Calculated properties

## hydroxylated alpha-Al2O3(0001) (15.3 bridging OH/nm²), one impact of a neutral 25 eV Ar atom, normal-incidence trajectory, lateral offset 1.44 Å from H (0.8 Å above top) and 0.95 Å from O (at top), T = 0 K, evaluated when the force on the projectile is greatest
r2SCAN results
remark: not checked against measurements; one trajectory, not a mean
potential energy (relative to the slab at rest and the projectile far away): 7.36 eV